ωB97M-V/SMD//B3LYP-D4 with no outer waters gives aqueous [Al(C6H16NO3)(OH)(H2O)4]³⁺ (octahedral, singlet, ligand bound by 1 alcohol OH, protonated at alcohol O ×2, amine N and coordinated alcohol O; ligand, in any protonation state: triethanolamine) a Wiberg bond order from Al to the ligand's alcohol OH of 0.33, an Al–OH Wiberg bond index of 0.53, a min. Al–O(aqua) Wiberg bond order (WBO) of 0.34 and a max. WBI(Al–OH2) of 0.38.
ωB97M-V/SMD//B3LYP-D4 with no outer waters gives the [Co(C3H3O4)(H2O)5]⁺ cation in water (octahedral, quartet, ligand bound by 1 carboxyl O, protonated at carboxyl O; ligand, in any protonation state: malonate) a HOMO energy level (E_HOMO) of -10.245 eV, a LUMO level (possibly a diffuse orbital) of 0.450 eV, a ΔG_solv (implicit solvent) of -413.5 kJ mol⁻¹ and a dipole moment relative to the centre of mass of 19.92 D.
HSE06 on r2SCAN geometries predicts that the O atom (of those within 4 Å) whose 1s level changes most at an O vacancy holding one H (charge -1; with two electrons trapped on metals) in amorphous gallium-zinc oxide (2:1 Ga:Zn) (remark: such values missed their lab check; a learned potential made the glass; some sites include a lasting rearrangement of the glass; most sites are probably less stable than at charge +1) has an absolute value of C_Q(¹⁷O), averaged over 6 sites of 5.57 MHz, a minimum magnitude of the ¹⁷O quadrupolar coupling constant C_Q over 6 sites of 4.77 MHz, a highest absolute value of C_Q(¹⁷O) across 6 sites of 6.29 MHz and a spread (1 s.d.) in the absolute value of the nuclear quadrupole coupling constant C_Q of ¹⁷O among 6 sites of 0.66 MHz.
HSE06 + Boltzmann transport with a constant relaxation time predicts that Ca2Ag7 (space group Cmcm) (after r2SCAN structural relaxation, unit cell with b < a < c) (remark: the same calculation in r2SCAN missed its lab check on Hall coefficients for a constant mean free path) has an ordinary RH at 295 K (H ∥ a, low-field limit, negative if electron-like) of 2.31 ×10⁻¹⁰ m³/C, a weak-field ordinary Hall coefficient at 295 K with the magnetic field along the b axis of 1.15 ×10⁻¹⁰ m³/C, a low-field ordinary Hall coefficient RH at 295 K for B ∥ c of 3.95 ×10⁻¹⁰ m³/C and an orientationally averaged weak-field ordinary Hall coefficient at 295 K of 2.47 ×10⁻¹⁰ m³/C.
r2SCAN+rVV10 gives a Cl atom (bonded to B; accepting an H bond from O; one of 3 alike) of intact adsorbed BCl3 on amorphous SiO2 with 4.1 OH per nm² (coverage 0.69 per nm²) (remark: one small patch, and a learned potential made the glass; the surface is metastable, as it has a lower form) a length of the Cl–B bond of 1.83 Å, a hydrogen-bond distance to the H of the donor O–H group of 2.48 Å and a height above the topmost non-hydrogen atom of the adsorbate-free surface of 2.3 Å.
r2SCAN+rVV10 gives Zr-substituted wurtzite AlN (cation-site fraction 6.25%) with compensating cation vacancies (cation-site fraction 2.08%) ((0001) film, εxx = εyy = -3%, single SQS cell (Al44Zr3N48), single ferroelectric domain) (remark: this method missed its lab check) a piezoelectric charge constant d33,f of a clamped film, perpendicular to the film plane of 5.25 pm/V.
GGA-PBEsol predicts that H on P's site in zinc-blende BP (space group F-43m) (neutral, H relaxed off the site) (remark: from a small supercell, whose images affect the defect strongly) has an on-site spring constant k_min of hydrogen in the most compliant direction of 2.4 eV/Å², an on-site force constant of H along the intermediate principal axis of 2.4 eV/Å² and a maximum principal value of the onsite force-constant tensor Φii of the hydrogen atom of 22.8 eV/Å².
r²SCAN gives smooth, clean B20-CoSi(111) surface, Co-terminated (surface termination: first layer 0.71 Å above second layer ((Si)), primitive in-plane cell) (remark: not checked against measurements; leaves out conduction by topological surface states; a lower electronic state was found but not used) an electron interband reflection coefficient of 0.25.
rev-vdW-DF2 + harmonic transition-state theory predicts that outward diffusion of O at the Rh(110) surface (1.6 O atoms/nm², from its most stable site 2.15 to 4.3 Å deep to that up to 2.15 Å deep) has a log₁₀(k/s⁻¹) at 200 °C of 2.6, a log₁₀(k/s⁻¹) at 300 °C of 4.5 and a log₁₀(k/s⁻¹) at 400 °C of 5.8.
ωB97X-D3(BJ) predicts that gaseous BMe2(O2CH) (name: (formato)dimethylborane) has a B Hirshfeld charge of 0.18 e, a Hirshfeld charge per methyl ligand of -0.08 e and a Hirshfeld charge on the formato ligand of -0.01 e.
r2SCAN + Boltzmann transport with a constant mean free path gives CaPtGe2 (space group Immm) (structure optimized with r2SCAN, axes chosen so that c > b > a) (remark: not checked against measurements) a transverse orbital magnetoresistance Δρ/ρ at Bλ = 100 T nm (averaged over three axes) of 2.3 %, a transverse orbital magnetoresistance Δρ/ρ at Bλ = 1000 T nm (averaged over three axes) of 55 %, a longitudinal Lorentz-force magnetoresistance Δρ/ρ0 (three-axis mean, B × mean free path = 100 T nm) of 1.3 % and a longitudinal Lorentz-force magnetoresistance Δρ/ρ0 (three-axis mean, B × mean free path = 1000 T nm) of 26 %.
CCSD(T)//ωB97X-D3(BJ) predicts that the gas-phase dissociative electron attachment e⁻ + SiMe2(SMe) → SiMe(SMe) + CH3⁻ (remark: not checked against measurements) has a thermochemical threshold Eth(0 K) of 2.06 eV.
r2SCAN+rVV10 predicts that a free-standing (111) slab of polar orthorhombic (Pca21) HfO2 with 5 cation layers (c as the polar axis, biaxial strain of -1.5%, OH⁻/H⁺ adsorbed on the positive/negative polar surfaces, 1 each per 44 Å²) (remark: not checked against measurements) has an average cation–OH bond length for 2-fold coordinated OH on the positive polar surface of 2.23 Å and a mean Bader charge on OH bonded to 2 cations at the positive polar face of -0.68 e.
LAK on r2SCAN geometries gives an In atom (bonded to 5 O; 2.76 Å from the defect) at interstitial H (charge -1; as a hydroxyl; nearest metals Ga at 2.4 Å, In at 2.7 Å, In at 2.7 Å, In at 2.8 Å and In at 2.8 Å) in amorphous oxide with a metal composition of In:Ga:Zn = 2:1:1 (remark: such values missed their lab check, which had only other elements; a learned potential made the glass; metals trap two of the electrons, and in HSE06 such forms are almost never as stable as charge +1; the sign means little, as η is near 1) a nuclear quadrupole interaction constant C_Q(¹¹⁵In) of 98 MHz.
PBE0-D3(BJ) on r2SCAN+rVV10 geometries gives one CO2 molecule in phosphosilicate glass (P/Si molar ratio 0.125, simulated as Si32P4O74) (in the ring of 12 Si and 12 O forming one cell's limiting constriction, whose centre lies 2.03 Å from the nearest atom of the undistorted network, shortest contact 2.42 Å for C···O) (remark: not checked against measurements; the glass is a bond-switching model) a permeation activation energy EP (maximum along the most favorable pathway through the glass, measured from the free gas) of 0.62 eV and a diffusion barrier (highest point on the lowest-barrier path through the glass, relative to the lowest-energy site) of 1.04 eV.
r2SCAN+rVV10 gives InMe3 adsorbed on bare Si0.5Ge0.5(100), with buckled dimers (p(2×2)) (coverage 0.82 per nm², reacted: split into InCH3 (on Ge and Si), CH3 (on Ge) and CH3 (on Si), 2 In-C bonds opened) (remark: one random arrangement of the alloy) a total Bader charge of the atoms originally in the adsorbate of -0.62 e and a vacuum level shift ΔE_vac due to adsorption of -0.72 eV.